Zr-site Ta (TaZr) in monoclinic ordered Hf$_{0.5}$Zr$_{0.5}$O$_2$ (P2$_1$) (ordered phase of the alloy) was studied in r²SCAN, where its distance from the Ta atom to its nearest neighbour, O (charge 0) equals 2.03 Å, its displacement of the Ta atom from the lattice site (charge 0) equals 0.03 Å, its distance from the Ta atom to its nearest neighbour, O (charge -1) equals 2.08 Å and its displacement of the Ta atom from the lattice site (charge -1) equals 0.06 Å.